First-principles data

| Compound | Space group | System | observed | Method | Remark | Result |
|---|---|---|---|---|---|---|
| In(NO3)(OH)F | C2/m | (001)-oriented surface | - | HSE06, as a correction to r2SCAN+rVV10 | the crystal distorts in a learned potential | HSE06-calculated ionization energy (IE) 8.89 eV; HSE06 electron affinity of the most stable surface 3.71 eV |
| manganese iron boride (Mn2Fe21B6) | Fm-3m | - | - | r2SCAN | - | heat of formation -0.11 eV per atom |
| La2NiAg2 | I4/mmm | - | - | r2SCAN | - | cell volume per atom 23.1 Å³/atom |
| scandium zirconium oxide (ScZr2O2) | P-3m1 | - | - | r2SCAN | - | cell volume per atom 14.0 Å³/atom |
| Ta3Ga2N2 | P-6m2 | - | - | r2SCAN | - | cell volume per atom 13.5 Å³/atom |
| La5Cu3GaSi4BrF | R3m | - | - | r2SCAN+rVV10 | - | shear modulus of elasticity 34 GPa; modulus of elasticity 90 GPa |
| half-Heusler LiGaSn | - | (210)-oriented surface | - | r2SCAN | - | surface energy σ 0.67 J/m^2 |
| strontium iridium oxide (Sr3IrO6) | P2_1/c | - | - | r2SCAN | - | bulk elastic modulus 115 GPa |
| Li-Sc-Ag compound LiScAg2 | Fm-3m | (331)-oriented surface | - | r2SCAN | perhaps lowered by a distortion | surface energy σ 0.99 J/m^2 |
| hafnium beryllium carbide (HfBe2C2) | P-3m1 | - | - | HSE06 | - | computed bandgap energy 0.00 eV |
| KZr16Ge16Sb8Te8 | Cmmm | no spin | - | r2SCAN+rVV10 | - | mass per unit volume 6.59 g/cm3; cohesive energy 4.97 eV per atom; electronic density of states at the Fermi level N(EF) 0.229 per eV per atom |
| potassium β-alumina (KAl11O17) | - | - | density 3.3 g/cm³ (β-alumina) | r2SCAN | - | mass per unit volume 3.27 g/cm3; signed distance to the hull of all other phases (positive above) -11 meV atom⁻¹; cohesive energy 6.31 eV per atom |
| TlYTeSe | P6_3mc | - | - | r2SCAN+rVV10 | - | cell volume per atom 31.4 Å³/atom |
| GdW3(N3)24 | P3 | - | - | HSE06 | - | computed bandgap energy 1.02 eV |
| calcium yttrium thorium carbide (CaY6ThC10) | P2/m | (001)-oriented surface | - | r2SCAN | on (001), with the saddle 0.38 eV below the gas | r2SCAN N2(g) dissociative chemisorption barrier 0.00 eV |
| CsMn2NbWSi8O24 | P2 | - | - | r2SCAN | - | shear modulus of elasticity 28 GPa; modulus of elasticity 70 GPa |
| scandium tungsten aluminum boride (ScW2AlB4) | P6_3/mmc | (10-14)-oriented surface | - | r2SCAN | - | surface energy σ 2.57 J/m^2 |
| orthorhombic NaTaO3 | Pnma | interstitial H | - | the study of a defect (r2SCAN, against HSE06's band edges) | - | mid-gap defect formation energy in the most favourable chemical-potential limit 0.00 eV |
| ScHf2CN2 | P4/nmm | - | - | r2SCAN | - | heat of formation -1.80 eV per atom |
| cadmium chromium iridium sulfide (Cd2Cr3IrS8) | C2/m | - | - | r2SCAN | - | cell volume per atom 19.2 Å³/atom |
| La3SbN | Pm-3m | - | - | r2SCAN | - | computed bandgap energy 0.00 eV |
| lithium manganese aluminum oxide (Li3Mn2Al3O8) | R-3m | - | - | r2SCAN+U | - | maximum local magnetic moment 4.12 μ_B; magnetisation μ0M 0.00 T; magnetic energy difference ΔE = E_other − EFM (lowest-energy other order) -86 meV per magnetic atom |
| Co-Ir-Zn compound Co8Ir15Zn9 | P-6m2 | - | - | r2SCAN | - | maximum local magnetic moment 2.13 μ_B; magnetisation μ0M 0.00 T; abs(P(EF)) 0.00 %; magnetic energy difference ΔE = E_other − EFM (lowest-energy other order) -5 meV per magnetic atom |
| cesium titanium oxide (CsTi3O6) | Immm | - | - | r2SCAN | - | bulk elastic modulus 77 GPa |